{"formula": "SrMgSbH", "sg": "P3m1", "case": "temperature: 600, doping: 20", "xc": "r²SCAN", "thermoelectric power factor (PF) along the most favourable axis divided by that of an untextured polycrystal, for electrons": 1.39}
{"formula": "Ti2CO2", "sg": "R-3m, no. 166", "case": "temperature: 600, doping: 20", "xc": "r²SCAN", "thermoelectric power factor (PF) along the most favourable axis divided by that of an untextured polycrystal, for electrons": 1.49}